{"formula": "NbOI2-type NbOCl2 monolayer", "case": "uniform polarization reversal at fixed lattice", "xc": "HSE06 on r2SCAN+rVV10 geometries", "remark": "not checked against measurements; not at this method's own saddle", "switching barrier [meV per 8-atom cell]": 40.82}
{"formula": "an NbOI2-type monolayer of NbOBr2", "case": "at +1% biaxial strain, uniform polarization reversal at fixed lattice", "xc": "PBEsol", "remark": "not checked against measurements", "switching barrier [meV per 8-atom cell]": 31.13}
{"formula": "single-layer NbOI2 with the NbOI2 structure", "case": "at +2% strain along the metal-oxygen chain axis with the other axis held, uniform polarization reversal at fixed lattice", "xc": "r2SCAN+rVV10", "remark": "not checked against measurements", "switching barrier [meV per 8-atom cell]": 70.57}